Simulation summary

| Crystal | System | Method | Remark | Result |
|---|---|---|---|---|
| gas-phase reaction Hf(MeCp)2(CH3)2 + Si(OH)2(OSiH3)2 → Hf(OSi(OH)(OSiH3)2)(MeCp)(CH3)2 + MeCpH | second reactant: a molecular model of a geminal silanol; surface modeled: silica; MeCpH: 1-methylcyclopentadiene | ωB97M-V//ωB97X-D3(BJ) | not checked against measurements; part of the path wasn't followed, so the barrier may be higher | Δ‡H at 298 K (singlet PES, referenced to separated reactants) 49.0 kJ mol⁻¹ |
| H + CrO2Cl2 → HCl + CrO2Cl (abstraction, gas phase) | - | r2SCAN-D4//ωB97X-D3(BJ) | the same calculation in ωB97M-V missed its lab check on activation energies | ΔH‡ (298 K, doublet path, vs. separated reactants) -7.5 kJ mol⁻¹ |
| gas-phase reaction Al(CH3CH(CH2)CH3)2(CH3) → AlH(CH3CH(CH2)CH3)(CH3) + CH3C(CH2)CH3 | - | CCSD(T)//PBE0-D3(BJ) | the same calculation in ωB97M-V missed its lab check on main-group barriers | activation enthalpy at 298 K (one step) 108.6 kJ mol⁻¹ |
| the gas-phase abstraction Rh(acac)(cod) + OH → Rh(CH3C(O)CHC(CH2)O)(cod) + H2O | acac: acetylacetonate, cod: 1,5-cyclooctadiene | PW6B95-D3(BJ)//ωB97X-D3(BJ) | the same calculation in ωB97M-V missed its lab check on activation energies; part of the path wasn't followed, so the barrier may be higher | ΔH‡ (298 K, doublet path, vs. separated reactants) -13.8 kJ mol⁻¹ |
| gas-phase reaction SnCl3(NEt2) → SnHCl3 + EtN=CHMe | - | CCSD(T)//PBE0-D3(BJ) | not checked against measurements | enthalpy of activation at 298 K (one step) 226.7 kJ mol⁻¹ |
| the gas-phase reaction Si(CH3)3(N(C(CH3)(NCH(CH3)2))(CH(CH3)2)) → Si(CH3)3(N(C(CH3)(NH))(CH(CH3)2)) + CH3CHCH2 | - | ωB97M-V//PBE0-D3(BJ) | this method missed its lab check on main-group barriers | activation enthalpy at 298 K (one step) 277.3 kJ mol⁻¹ |
| gas-phase reaction Ru(allyl)2(CO)2 + H2 → Ru(allyl)H(CO)2 + propene | - | r2SCAN-D4//PBE0-D3(BJ) | not checked against measurements; oxidative addition wasn't searched | Δ‡H (one step, 298 K, from separated reactants) 110.3 kJ mol⁻¹ |
| gas-phase reaction NiBr2 + NH3 → NiBr(NH2) + HBr | - | ωB97M(2)//PBE0-D3(BJ) | not checked against measurements; the saddle lies below the separated products; the barrier from the reactants' complex may be much higher | Δ‡H (one step, 298 K, from separated reactants) 91.7 kJ mol⁻¹ |
| the gas-phase reaction CrO2Cl2 + H2O → CrO2Cl(OH) + HCl | - | PBE0-D3(BJ) | not checked against measurements; the barrier from the reactants' complex may be much higher | Δ‡H (one step, 298 K, from separated reactants) 73.8 kJ mol⁻¹; activation entropy at 298 K and 1 bar for a single step, relative to separated reactants -142 J/(mol K) |
| gas-phase reaction GeH3(NHtBu) → GeH3(NH2) + Me2C=CH2 | - | CCSD(T)//PBE0-D3(BJ) | not checked against measurements | enthalpy of activation at 298 K (one step) 283.2 kJ mol⁻¹ |
| gas-phase reaction NH3 + Si(OCH3)(OSiH3)3 → CH3OH + Si(NH2)(OSiH3)3 | second reactant: a molecular model of a methoxy group; surface modeled: silica | ωB97M-V//ωB97X-D3(BJ) | not checked against measurements | Δ‡H at 298 K (singlet PES, referenced to separated reactants) 120.6 kJ mol⁻¹ |
| gas-phase reaction GaMe2(NEt2) → GaMe2(NHEt) + C2H4 | - | r2SCAN-D4//PBE0-D3(BJ) | not checked against measurements | enthalpy of activation at 298 K (one step) 268.3 kJ mol⁻¹ |
| gas-phase reaction In(OtBu)3 + H2O → In(OH)(OtBu)2 + tBuOH | - | PBE0-D3(BJ) | not checked against measurements; the saddle lies below the separated products; the reactants first form a complex; the barrier from the reactants' complex may be much higher | Δ‡H (one step, 298 K, from separated reactants) -55.3 kJ mol⁻¹; activation entropy at 298 K and 1 bar for a single step, relative to separated reactants -148 J/(mol K) |
| gas-phase reaction GeCl4 + H2O → GeCl3(OH) + HCl | - | r2SCAN-D4//PBE0-D3(BJ) | not checked against measurements; the barrier from the reactants' complex may be much higher | Δ‡H (one step, 298 K, from separated reactants) 76.9 kJ mol⁻¹ |
| homogeneous gas reaction in which RuF5 and SiH2Cl2 swap ligands to yield RuClF4 and SiH2ClF | - | ωB97M-V//ωB97X-D3(BJ) | not checked against measurements | ΔH‡ for the quartet channel at T = 298 K referenced to the isolated reactants -57.5 kJ mol⁻¹ |
| gas-phase reaction TiCl3(NHMe) → TiHCl3 + HN=CH2 | - | PBE0-D3(BJ) | not checked against measurements; the saddle lies below the separated products | enthalpy of activation at 298 K (one step) 215.3 kJ mol⁻¹; one-step entropy change on activation at 298 K and 1 bar -12 J/(mol K) |
| homogeneous gas reaction in which MoI4 and Si2H6 swap ligands to yield MoHI3 and SiH3SiH2I | - | PW6B95-D3(BJ)//ωB97X-D3(BJ) (ωB97X-V for some structures) | not checked against measurements; the saddle lies below the separated products | enthalpy barrier at 298 K with respect to the free reactants on the triplet potential energy surface 57.6 kJ mol⁻¹ |
| gas-phase reaction Ir(MeCp)(C2H4)2 + NH3 → Ir(NH2)(C2H4)2 + MeCpH | - | ωB97M-V//PBE0-D3(BJ) | not checked against measurements; the saddle lies below the separated products; the barrier from the reactants' complex may be much higher | Δ‡H (one step, 298 K, from separated reactants) 166.9 kJ mol⁻¹; activation Gibbs energy ΔG‡ at 298 K and 1 bar for a single step, with separated reactants as the zero of energy 217 kJ mol⁻¹; activation Gibbs energy ΔG‡ at 500 K and 1 bar for a single step, with separated reactants as the zero of energy 251 kJ mol⁻¹; activation Gibbs energy ΔG‡ at 700 K and 1 bar for a single step, with separated reactants as the zero of energy 284 kJ mol⁻¹ |
| H + RuF5 → HF + RuF4 (abstraction, gas phase) | - | CCSD(T)//ωB97X-D3(BJ) | the same calculation in ωB97M-V missed its lab check on activation energies; its basis overbinds saddles with such heavy atoms, so the barrier is probably too low | activation enthalpy at 298 K (from separated reactants, quintet path) -29.5 kJ/mol |
| gas-phase reaction W(NMe2)6 + NH3 → W(NH2)(NMe2)5 + HNMe2 | - | r2SCAN-D4//PBE0-D3(BJ) | not checked against measurements; the barrier from the reactants' complex may be much higher | Δ‡H (one step, 298 K, from separated reactants) 238.7 kJ mol⁻¹ |
| homogeneous gas reaction CrO2Cl2 + H2O → CrO(OH)2Cl2 (addition route) | - | r2SCAN-D4//ωB97X-D3(BJ) | not checked against measurements | Δ‡H at 298 K (singlet PES, referenced to separated reactants) 105.8 kJ mol⁻¹ |
| gas-phase reaction BH2(NHMe) → BH3 + HN=CH2 | - | r2SCAN-D4//PBE0-D3(BJ) | not checked against measurements; the saddle lies below the separated products | enthalpy of activation at 298 K (one step) 227.3 kJ mol⁻¹ |
| gas-phase abstraction Rh(EtCp)(chd) + H → Rh(cyclo[C(CHCH3)CHCHCHCH])(chd) + H2 | chd: 1,3-cyclohexadiene | r2SCAN-D4//ωB97X-D3(BJ) | the same calculation in ωB97M-V missed its lab check on activation energies | ΔH‡ (298 K, doublet path, vs. separated reactants) -17.5 kJ mol⁻¹ |
| the gas-phase reaction WCp2H2 + H2O → WCp2H(OH) + H2 | - | r2SCAN-D4//PBE0-D3(BJ) | not checked against measurements; the barrier from the reactants' complex may be much higher | Δ‡H (one step, 298 K, from separated reactants) 183.3 kJ mol⁻¹ |